Simulation summary

r2SCAN+rVV10 predicts that a 5-atom Nb cluster on monolayer WS2 (lowest flat-lying form) (remark: the flat form isn't level) has a d_min(Nb-Nb) in the cluster of 2.36 Å, a d_min(S_surf) of 2.38 Å, a cluster net charge from Bader analysis of 2.33 e, a net spin magnetisation of the cluster by Hirshfeld partitioning of 0.8 μ_B and a cluster–support adhesion energy, E_adh (gas-phase cluster fixed in the adsorbed geometry as reference, positive for binding) of 5.42 eV.